{"formula": "CaCN2", "sg": "R-3m", "case": "at 5 GPa", "xc": "revPBE", "calculated energy band gap [eV]": 3.91}
{"formula": "NaCl-type magnesium selenide", "case": "under uniaxial strain of -1.5% in the [110] direction", "xc": "GW (G₀W₀@PBEsol)", "calculated energy band gap [eV]": 2.80, "experimental value": "unstrained MgSe (zinc blende, F-43m): band gap 4.05 eV (300 K)"}